First-principles data

LaIrPF (P4/nmm); r²SCAN; average partial charge on lanthanum by Bader partitioning 1.84 e; average partial charge on iridium by Bader partitioning -0.51 e; average partial charge on phosphorus by Bader partitioning -0.49 e; average partial charge on fluorine by Bader partitioning -0.85 e
Ti3Mn8Al (P3m1); r²SCAN; distance between nearest manganese atoms 2.39 Å; distance between nearest titanium atoms 2.81 Å; nearest-neighbour bond length d(Mn–Al) 2.84 Å; nearest-neighbour bond length d(Ti–Mn) 2.84 Å
Sr3Pd2Ga (Pnma); r²SCAN; N(EF) 0.63 per eV per atom
CoNi2Pt6 (Fmmm); r²SCAN; average partial charge on cobalt by Bader partitioning 0.71 e; average partial charge on nickel by Bader partitioning 0.46 e; average partial charge on platinum by Bader partitioning -0.27 e